First-principles data

SrHfV$_{2}$O$_{8}$ (C2/m), +0.75% uniaxial strain along [001] | PBEsol | E(ε) − E(0) 0.218 meV/atom | uniaxial tensile stress (negative in compression) 0.608 GPa
LuAlB$_{2}$O$_{6}$ (R$\bar{3}$) | PBEsol | computed smallest direct gap 5.817 eV